| crystal | symmetry | case | method | remark | result |
|---|---|---|---|---|---|
| hexagonal ZrPt2Ga | P63/mmc, #194 | - | r2SCAN+SOC | - | formation energy -1.1 eV per atom |
| rhombohedral CsSnSb | R3m, #160 | - | DFT-PBEsol | doubtful: the gap is so narrow that the bands may be inverted | mh* (harmonic average over directions) 0.184 m₀ |
| tetragonal CaPtGeH | P4/nmm, #129 | - | MACE-MPA-0 (machine-learned potential) | - | lowest zone-center optical phonon frequency (negative if imaginary) 81.80 1/cm |
| HP3-silicon disulfide | - | +0.8% isotropic strain within the (100) plane | MACE-MPA-0 (machine-learned potential) | - | E_strain 0.627 meV atom⁻¹; direction-averaged in-plane stress σip (positive for tension) 0.533 GPa |
| MgScNS | P4/mmm | - | DFT-PBEsol | - | calculated direct gap Eg,dir 0.705 eV |
| tetragonal Y2ZnIn | P4/mmm, #123 | ε_[001] = +2.4%, uniaxial | PBEsol+SOC | - | average DOS within approximately ±0.2 eV of the Fermi level 0.767 states/eV per atom; Fermi velocity averaged over the Fermi surface 3.157 10⁵ m/s |
| tetragonal ordered MgSe0.5S0.5 | P-4m2, #115 | superlattice with 4/4 periodicity | DFT (r2SCAN) | - | volume per atom 24 A^3/atom |
| monoclinic LuScSi2O7 | C2, #5 | - | MACE-MPA-0 (machine-learned potential) | - | Voigt–Reuss–Hill shear modulus 69.95 GPa; E_Hill 182.1 GPa; Voigt-Reuss-Hill Poisson ratio ν_VRH 0.301; longitudinal wave velocity of the polycrystalline aggregate 7.176 km s⁻¹; transverse elastic wave velocity in the polycrystal 3.826 km s⁻¹; Debye temperature from elastic wave velocities 551.9 K |
| monoclinic Ba4Tl3InBi4 | Cm, #8 | - | hybrid DFT (HSE06) | - | calculated direct gap Eg,dir 1.158 eV; mh* (harmonic average over directions) 0.364 m₀ |
| TiCu5 | Cmmm | - | MACE-MPA-0 (machine-learned potential) | - | Voigt–Reuss–Hill shear modulus 42.09 GPa; E_Hill 113.8 GPa; Voigt-Reuss-Hill Poisson ratio ν_VRH 0.351; longitudinal wave velocity of the polycrystalline aggregate 4.832 km s⁻¹; transverse elastic wave velocity in the polycrystal 2.312 km s⁻¹; Debye temperature from elastic wave velocities 330.5 K |
| monoclinic Rb2NaInI2Cl2 | P2/m, #10 | - | DFT-PBEsol | - | formation energy -1.4 eV per atom |
| MoAu2 | Fd-3m | - | DFT-PBEsol | doubtful: two programs disagree under PBEsol | directionally averaged resistivity–mean free path product 9.968 10⁻¹⁶ Ω m² |